TiVGa2 in P4/mmm by r2SCAN → Bader volume averaged over Ti sites 11.1 Å³, Bader volume averaged over V sites 12.9 Å³, Bader volume averaged over Ga sites 17.7 Å³
Pd8TaTi2 in C2/m by r2SCAN → Bader volume averaged over Ti sites 9.5 Å³, Bader volume averaged over Ta sites 13.1 Å³, Bader volume averaged over Pd sites 16.8 Å³
Bi4Br2Ru in C2/m by r2SCAN+rVV10 → Bader volume averaged over Ru sites 18.5 Å³, Bader volume averaged over Bi sites 31.0 Å³, Bader volume averaged over Br sites 38.4 Å³
VGe2 in I4/mcm by r2SCAN → Bader volume averaged over V sites 10.7 Å³, Bader volume averaged over Ge sites 18.6 Å³
C3Cs2O9Sr2 in I213 by r2SCAN → Bader volume averaged over Cs sites 32.9 Å³, Bader volume averaged over Sr sites 17.5 Å³, Bader volume averaged over C sites 2.9 Å³, Bader volume averaged over O sites 16.1 Å³
PdSr2 in Pnma by r2SCAN → Bader volume averaged over Sr sites 24.3 Å³, Bader volume averaged over Pd sites 49.6 Å³
PdSb2Sr2 in C2/m by r2SCAN+rVV10 → Bader volume averaged over Sr sites 20.4 Å³, Bader volume averaged over Pd sites 27.8 Å³, Bader volume averaged over Sb sites 38.8 Å³
Ag2CoLa6 in P21/c by r2SCAN → Bader volume averaged over La sites 31.1 Å³, Bader volume averaged over Co sites 22.9 Å³, Bader volume averaged over Ag sites 37.4 Å³
GaGeV6 in Pm-3 by r2SCAN → Bader volume averaged over V sites 12.1 Å³, Bader volume averaged over Ga sites 17.2 Å³, Bader volume averaged over Ge sites 18.6 Å³
As3CTe3Y8 in R-3m by r2SCAN+rVV10 → Bader volume averaged over Y sites 18.3 Å³, Bader volume averaged over C sites 22.7 Å³, Bader volume averaged over As sites 36.6 Å³, Bader volume averaged over Te sites 43.0 Å³
LaPdRhSbSn in P4/nmm by r2SCAN → Bader volume averaged over La sites 22.8 Å³, Bader volume averaged over Rh sites 20.3 Å³, Bader volume averaged over Pd sites 22.6 Å³, Bader volume averaged over Sn sites 22.3 Å³, Bader volume averaged over Sb sites 22.7 Å³
MoPt in Amm2 by r2SCAN → Bader volume averaged over Mo sites 13.3 Å³, Bader volume averaged over Pt sites 17.1 Å³